[Boltzmann transport at a constant relaxation time (r2SCAN's bands fitted to HSE06's, with spin-orbit coupling)] ordered Mg0.5Cd0.25Zn0.25S (space group I-42m): n-type power factor anisotropy at 600 K (best-axis peak over worst-axis value at the same doping) = 1.1, best-to-worst-axis S²σ ratio at 600 K, at the hole concentration that maximizes the best-axis S²σ = 1.1, Nv*K* (p = 10²¹ cm⁻³, T = 600 K) = 4.2
[Boltzmann transport at a constant relaxation time (r2SCAN's bands fitted to HSE06's, with spin-orbit coupling)] zinc monoselenide (space group P6222): n-type power factor anisotropy at 600 K (best-axis peak over worst-axis value at the same doping) = 1.0, best-to-worst-axis S²σ ratio at 600 K, at the hole concentration that maximizes the best-axis S²σ = 3.8, Nv*K* (p = 10²¹ cm⁻³, T = 600 K) = 1.6
[Boltzmann transport at a constant relaxation time (r2SCAN's bands fitted to HSE06's, with spin-orbit coupling)] rutile tin(IV) oxide (space group P42/mnm): n-type power factor anisotropy at 600 K (best-axis peak over worst-axis value at the same doping) = 1.2, best-to-worst-axis S²σ ratio at 600 K, at the hole concentration that maximizes the best-axis S²σ = 1.2, Nv*K* (p = 10²¹ cm⁻³, T = 600 K) = 0.8
[Boltzmann transport at a constant relaxation time (r2SCAN's bands fitted to HSE06's, with spin-orbit coupling)] cadmium(II) sulfide (space group P6222): n-type power factor anisotropy at 600 K (best-axis peak over worst-axis value at the same doping) = 1.0, best-to-worst-axis S²σ ratio at 600 K, at the hole concentration that maximizes the best-axis S²σ = 5.2, Nv*K* (p = 10²¹ cm⁻³, T = 600 K) = 1.3